First-principles data

We ran r²SCAN+D3(BJ) on a bismuth atom occupying a tantalum lattice site (Bi$_\text{Ta}$) (site 3 of 4) in Ta$_{4}$MoSe$_{10}$ in Cm, no. 8 (substitution level 1/12) and found that its substitution energy E$_{sub}$ is 3.98 eV. We ran r²SCAN+SOC on Ga substituting for Sn (8-fold site) in Ni6Cu4Sn3Bi in Cm (1 in 9) (remark: doubtful: it includes the strain energy of another functional's geometry) and found that its substitution energy E$_{sub}$ is -0.57 eV. When a carbon atom occupying an indium lattice site (C$_\text{In}$) in β-InSe (substitution level 1/16) is calculated with HSE06+D3(BJ) (remark: doubtful: it includes the strain energy of another functional's geometry), the substitution energy E$_{sub}$ is 5.63 eV. When an yttrium atom occupying a scandium lattice site (Y$_\text{Sc}$) in pyrochlore Sc$_{2}$Mn$_{2}$O$_{7}$ (substitution level 1/8) is calculated with TM (remark: doubtful: it includes the strain energy of another functional's geometry), the substitution energy E$_{sub}$ is -0.49 eV. We ran HSE on a vanadium atom occupying a titanium lattice site in Ag$_{2}$CuTiS$_{4}$ in I$\bar{4}$2m, no. 121 (substitution level 1/4) and found that its substitution energy E$_{sub}$ is 0.59 eV. When Bi substituting for Ca in Ca2Ta2O7 in Fd-3m (1 in 8) is calculated with rev-vdW-DF2 (remark: doubtful: it includes the strain energy of another functional's geometry), the substitution energy E$_{sub}$ is 5.69 eV. When K substituting for Cs in CsHF in C2/m (1 in 8) is calculated with PET-OMat-S (machine-learned potential), the substitution energy E$_{sub}$ is 0.02 eV. We ran rVV10 on an antimony atom occupying a selenium lattice site (Sb$_\text{Se}$) in CdHg$_{2}$S$_{2}$Se in C2, no. 5 (substitution level 1/4) (remark: doubtful) and found that its substitution energy E$_{sub}$ is 1.04 eV. When an yttrium atom occupying a hafnium lattice site (Y$_\text{Hf}$) (10-fold site) in Hf$_{2}$PtGa$_{2}$ in C2/m, no. 12 (substitution level 1/12) is calculated with PET-OMat-S (machine-learned potential), the substitution energy E$_{sub}$ is -0.12 eV. We ran PET-MAD-S 1.6 (machine-learned potential) on an indium atom occupying a zinc lattice site (In$_\text{Zn}$) (site 3 of 3) in ordered Mg$_{0.375}$Cd$_{0.25}$Zn$_{0.375}$O in Pm, no. 6 (substitution level 1/6) and found that its substitution energy E$_{sub}$ is 0.20 eV. We ran optB88-vdW on a carbon atom occupying an oxygen lattice site (C$_\text{O}$) (next to 2 V) in cubic HfV$_{2}$O$_{7}$ in Pa$\bar{3}$, no. 205 (substitution level 1/28) (remark: doubtful: it includes the strain energy of another functional's geometry) and found that its substitution energy E$_{sub}$ is 7.66 eV. We ran r²SCAN on a silicon atom occupying a carbon lattice site (Si$_\text{C}$) in rhombohedral Ni$_{3}$C (substitution level 1/8) and found that its substitution energy E$_{sub}$ is 0.74 eV. We ran HSE on W substituting for Ba in trigonal BaSi2 in P-3m1 (1 in 9) and found that its substitution energy E$_{sub}$ is 4.70 eV. When a hafnium atom occupying a platinum lattice site (Hf$_\text{Pt}$) in damiaoite (PtIn$_{2}$) (substitution level 1/8) is calculated with r²SCAN+D3(BJ)-ATM, the substitution energy E$_{sub}$ is 3.46 eV. When Si substituting for Te in Cu2HgSnTe4 in I-42m (1 in 16) is calculated with HSE, the substitution energy E$_{sub}$ is 2.47 eV. We ran PET-OMat-S (machine-learned potential) on a platinum atom occupying a gold lattice site (Pt$_\text{Au}$) in TiAu$_{2}$Al in Fm$\bar{3}$m, no. 225 (substitution level 1/16) and found that its substitution energy E$_{sub}$ is -0.95 eV.